DFT results

| Crystal | Space group | Case | Method | Remark | Result |
|---|---|---|---|---|---|
| FeAlO4 | I41md | neutral O vacancy (next to 2 Al and 1 Fe), 36-atom cell | r2SCAN | not the ground state | computed energy gap between occupied and unoccupied states 0.000 eV |
| YScCu$_2$O$_4$ | P$\bar{3}$m1 | nickel substituting for copper (Ni$_\text{Cu}$), sublattice concentration 1/8 | B1WC | - | computed energy gap between occupied and unoccupied states 2.858 eV; net spin magnetisation per cell 1 Bohr magnetons; highest spin moment of any atom 0.957 Bohr magnetons |
| Sr$_5$Sn$_3$ | Fmmm | neutral hydrogen in an interstitial position (H$_\text{i}$), supercell size: 32 atoms | HSE06 | - | computed energy gap between occupied and unoccupied states 0.000 eV |
| In$_3$AlNP$_3$ | Cm | neutral aluminum on the indium site (Al$_\text{In}$) (site 2 of 6), supercell size: 48 atoms | PBEsol | - | computed energy gap between occupied and unoccupied states 0.000 eV |
| cesium tribromocuprate(II) | C222$_1$ | neutral copper monovacancy (V$_\text{Cu}$), supercell size: 40 atoms | HSE06 | doubtful | computed energy gap between occupied and unoccupied states 0.471 eV; net spin magnetisation per cell 1 Bohr magnetons |
| bismuth oxytelluride | I4/mmm | antimony substituting for tellurium (Sb$_\text{Te}$), sublattice concentration 1/5 | PBEsol | - | computed energy gap between occupied and unoccupied states 0.000 eV |
| ordered In$_{0.8}$Al$_{0.2}$Sb | I$\bar{4}$m2 | tellurium substituting for antimony (Te$_\text{Sb}$) (site 3 of 3), Te doping level: 10% | PBEsol | - | computed energy gap between occupied and unoccupied states 0.000 eV |
| ordered LiMg$_{0.5}$Cd$_{0.5}$Bi | P$\bar{4}$m2 | silver substituting for magnesium (Ag$_\text{Mg}$), sublattice concentration 1/4 | optPBE-vdW | - | computed energy gap between occupied and unoccupied states 0.000 eV |
| KTl | Cmce | - | SG4 | - | computed energy gap between occupied and unoccupied states 0.098 eV |
| In$_7$N$_2$P$_3$As$_2$ | Cm | - | PBEsol | - | computed energy gap between occupied and unoccupied states 0.000 eV |
| Hf3Ni4As4 | Fmm2 | neutral Hf vacancy (site 1 of 2), 33-atom cell | B1WC | doubtful: a hybrid seldom loses a moment, so this one has probably kept a false state from its start | computed energy gap between occupied and unoccupied states 0.000 eV; net spin magnetisation per cell 0.000 Bohr magnetons; highest spin moment of any atom 0.002 Bohr magnetons |
| CrPd$_2$O$_6$ | - | neutral oxygen monovacancy (V$_\text{O}$) (next to 1 Cr and 2 Pd) in a sheet, supercell size: 27 atoms | r2SCAN | doubtful: the run may have ended in a false, metastable or unconverged electronic or spin state | computed energy gap between occupied and unoccupied states 0.060 eV |
| CdGePAs | Cc | selenium substituting for phosphorus (Se$_\text{P}$), sublattice concentration 1/8 | PBEsol | - | computed energy gap between occupied and unoccupied states 0.000 eV |
| Zr6CI12 | R-3 | - | revPBE0 | - | computed energy gap between occupied and unoccupied states 1.416 eV |
| MgNi$_2$O$_5$ | C222$_1$ | neutral interstitial magnesium (Mg$_\text{i}$), supercell size: 32 atoms | HLE16 | doubtful: the moment doesn't fit the electron count, so bands are partly filled on this k-mesh | computed energy gap between occupied and unoccupied states 0.000 eV |
| In8P5As3 | Cm | - | PBEsol | - | computed energy gap between occupied and unoccupied states 0.175 eV |